First-principles data

## (101) surface of α-cristobalite SiO2 with 4.9 Q³ silanols/nm², band of the scissor of CH2 bonded to C and Si (one mode per cell) at the reacting site after the step O-H* + Si(nPr)Cl3 → O-Si(nPr)Cl2* + HCl, 1.6 nm² cell
DFT-PBEsol results
remark: not checked against measurements; the product may have lower forms; rough, from few k-points
IR band intensity per simulation cell (sum over both field directions parallel to the surface): 1.2 km/mol

## H-passivated Si(100)-2×1 surface made up of H–Si–Si–H dimers, band of the skeletal bend at CH bonded to two C and Ru (mixed with the antisymmetric Ru-C stretch of CH bonded to two C and Ru; 2 modes per cell) at the reacting site after the step Si-H* + RuCp2 → Si-Ru(C5H5)* + CpH, 1.2 nm² cell
DFT-PBEsol results
remark: not checked against measurements; the product may have lower forms
IR intensity per cell from the dynamic dipole normal to the surface: 1.2 km/mol

## β-Si3N4(0001) with 6.0 NH2 and 6.0 NH per nm², band of the scissor of NH2 bonded to Si (one mode per cell) at the reacting site after the step N-H* + SiMe3Cl → N-SiMe3* + HCl, 1.5 nm² cell
DFT-PBEsol results
remark: not checked against measurements; the product may have lower forms
IR intensity per cell from the dynamic dipole normal to the surface: 18 km/mol

## surface-hydroxylated α-Al2O3(0001) with bridge-bonded OH at an areal density of 15.3 nm⁻², band of the O-H stretch of hydrogen-bonded OH bonded to two Al and Hf (2 modes per cell) at the reacting site after the step O-H* + HfCl4 → O-HfCl3* + HCl, 1.4 nm² cell
DFT-PBEsol results
remark: not checked against measurements; the product may have lower forms
IR intensity per cell from the dynamic dipole normal to the surface: 11 km/mol